Calculated properties

- bare rutile TiO2(110), surface Ti atom (bonded to 5 O, and to F of the adsorbate; 1.2 Å below the adsorbate-free surface's top heavy atom; one of 2 alike) beside reacted MoF6 (split into F4MoO (with O from the slab, on O and Ti) and 2 × F (on Ti)), coverage 0.87 per nm²: r²SCAN ΔSCF on r²SCAN+rVV10 geometries (remark: its lab check passed, but had no case like this; other products may be lower; less sure for a transition metal in a compound) ΔBE(Ti 2p3/2) vs. the substrate peak -0.05 eV, Ti 2p3/2 initial-state shift vs. the substrate line -0.30 eV, final-state (screening) contribution to the Ti 2p3/2 binding energy shift from the substrate line 0.25 eV